Computed values

formula & system & theory & remark & result \\
\hline
gaseous Ru(Me-amd)2 & name: bis(N,N'-dimethylacetamidinato)ruthenium & binary-encounter-Bethe (BEB) theory on Hartree-Fock orbitals with an ωB97M-V threshold & not checked against measurements; Hartree-Fock's electronic state may differ from DFT's & electron-impact TICS at 50 eV 32.1 Å²; electron-impact TICS at 70 eV 34.2 Å²; electron-impact TICS at 100 eV 33.6 Å²; electron-impact TICS at 200 eV 27.1 Å²; electron-impact TICS at 500 eV 16.1 Å²; electron-impact TICS at 1000 eV 9.79 Å² \\
wurtzite Ga0.75Sc0.25N doped with 4.17% La on the cation sites & unstressed, one Ga34Sc12La2N48 SQS, +P to −P along the lowest unconstrained path located, 48 f.u. switched & r2SCAN+rVV10 & not checked against measurements & energy barrier for polarization reversal 87.3 meV per formula unit \\
threefold-coordinated Si with back bonds to one Ge, one O and one Si near the interface of HfO2/SiO2 on Si-strained Si0.75Ge0.25(001) & 0.6 Å into the Si0.75Ge0.25 from interface 1, the upper (001) face of Si0.75Ge0.25 against SiO2, total charge 0, reaction: among the atoms of Si-Cl + H2O, a step that breaks Si-Cl and O-H and forms Si-O, Hf-Cl and O-H & RPBE + transition-state theory with a kT/h prefactor & one path at one site in one model; a more direct path may be much lower; not checked against measurements & log10 of the forward rate constant (s⁻¹) from the ZPE-corrected barrier at 125 °C -13.4; log10 of the forward rate constant (s⁻¹) from the ZPE-corrected barrier at 400 °C -2.4; log10 of the backward rate constant in s⁻¹, including ZPE correction, at 125 °C -39.8; log10 of the backward rate constant in s⁻¹, including ZPE correction, at 400 °C -18.0 \\
BPSG with an atomic ratio B:P:Si = 3:2:14 (modeled as Si28B6P4O75) & one triplet O2 molecule, at one cell's bottleneck, in a ring of 5 Si, 1 B, 1 P and 7 O atoms, centred 2.21 Å from the nearest atom of the undisturbed glass, closest contact O to B 2.46 Å & r2SCAN+rVV10 & not checked against measurements; the glass is a bond-switching model; the search can miss sites where the gas takes an electron or reacts & percolation barrier for permeation through the glass, measured from the free gas 0.36 eV; migration energy Em (deepest site to the peak of the lowest-barrier path across the glass) 0.66 eV; zero-point energy correction to the permeation barrier 0.05 eV \\
interstitial In in amorphous SiBCN containing 8% H & charge state q = +1, lowest-energy site per supercell, averaged over supercells & DFT (r2SCAN) & this method missed its lab check; the glass is a bond-switching model; the guest binds to a flaw of the glass in some cells & NN distance around In 2.42 Å \\
amorphous InGaZnO4 & Ga atom (bonded to 4 O; 3.72 Å from the defect) at an O vacancy (charge 0; the missing O was bonded to 2 In and 1 Ga; nearest metals In at 1.4 Å, Ga at 1.7 Å, In at 2.2 Å, Ga at 3.7 Å and Ga at 3.7 Å) & HSE06 on r2SCAN geometries & such values missed their lab check; a learned potential made the glass & ⁷¹Ga NMR quadrupolar coupling parameter C_Q 9.9 MHz \\
gaseous CuCl(NMe3)⁻ & doublet, anion of: chloro(trimethylamine)copper & ωB97X-D3(BJ) & the ion is at best metastable & Hirshfeld partial charge on copper -0.30 e; Hirshfeld partial charge on chlorine -0.56 e; Hirshfeld charge on the trimethylamine ligand -0.13 e; integrated spin density on the Cu atom (Hirshfeld partitioning) 0.80; integrated spin density on the Cl atom (Hirshfeld partitioning) 0.04; Hirshfeld spin population on the trimethylamine ligand 0.15 \\
cubic Y2O3 & Si dopant on an O site & hybrid DFT (HSE06) & this charge state isn't settled & dNN(Si–O) at q = +3 1.68 Å; off-center displacement of Si (charge state +3) 2.43 Å; dNN(Si–O) at q = 0 1.82 Å; off-center displacement of Si (charge state 0) 1.45 Å; dNN(Si–Y) at q = -2 2.54 Å; off-center displacement of Si (charge state -2) 0.86 Å \\
HfO2 in the polar orthorhombic Pca2_1 phase & on a (111) polar-phase template at +2% epitaxial strain, each phase in its own minimum-energy orientation & r2SCAN+rVV10 & - & mean qB(Hf) 2.74 e; mean qB(O) -1.37 e \\
clean Rh(111) & surface Rh atom (bonded to 9 Rh, and to N of the adsorbate; 0.1 Å above the adsorbate-free surface's top heavy atom; one of 3 alike) beside reacted NF3 (split into N (on Rh) and 3 × F (on Rh)), adsorbed at an areal density of 1.01/nm² & RPBE ΔSCF on r2SCAN+rVV10 geometries & its lab check passed, but had no case like this; other products may be lower & rhodium 3d5/2 electron binding energy below the Fermi level after calibration against a single experimental peak 307.25 eV; Rh 3d5/2 BE shift from the substrate signal 0.03 eV \\
aqueous reaction of HCl with Zr(OH)3-NHZr(OH)3 (a model cluster for the oxidised surface of zirconium nitride) that breaks the Zr–N bond & 3 extra explicit H2O, [preassociated etchant] = 1 M, via initial coordination of the entering group to the metal & ωB97M-V/SMD//B3LYP-D4 & this method missed its lab check; the change with temperature is unreliable; rough, as its top isn't a saddle; the metal has fewer neighbors than in many solids, so may react far more easily than its film; the metal may hold too few waters; ωB97M-V's barriers on metals are below measured ones; forms with a further bridge, which can be much lower, were left out & Gibbs free energy barrier at 80 °C (largest rise from the reactants or any preceding minimum) 69.9 kJ mol⁻¹; log10(k_Eyring/s⁻¹) per bond at 80 °C with 1 mol/L pre-associated etchant 2.5 \\
wz-ZnO with In and compensating vacancies on 4.17% and 2.08% of the cation lattice sites, respectively & zero stress, single Zn45In2O48 SQS, monodomain state & hybrid DFT (HSE06) & not checked against measurements & second-order elastic constant C11 198 GPa; second-order elastic constant C12 112 GPa; second-order elastic constant C13 93 GPa; second-order elastic constant C33 176 GPa; second-order elastic constant C44 41 GPa \\